formula & case & method & remark & frozen-atom removal energy (to take neutral F far away with every atom frozen) [eV] \\
\hline
reconstructed bare m-HfO$_{2}$ (001), with O swapped for 2 F at 8.5 nm⁻² & recoil ejection of F from the surface, F bonded to 3 Hf atoms of the slab and 2.54 Å lower than the highest atom, initial velocity along the outward normal, 1.06 nm² supercell, T = 0 K & r2SCAN+rVV10 on r2SCAN geometries & not checked against measurements & 7.62 \\